- glassy GeSe2, reaction Se-Se + HF → Se-F + H-Se of one molecule with one Se-Se bond, at one 2.31 Å bond picked as typical, with the attacked Se bonded to 1 Se and 1 Ge, and the leaving Se to 1 Se and 1 Ge at an angle of 100° to the bond, in the product: r2SCAN+rVV10 (remark: a learned potential made the glass; the attacked bond doesn't fully break) distance from the attacked Se to the leaving Se 2.40 Å, distance from the attacked Se to the molecule's F 1.87 Å, distance from the molecule's F to the transferred H 4.15 Å, distance from the leaving Se to the transferred H 1.53 Å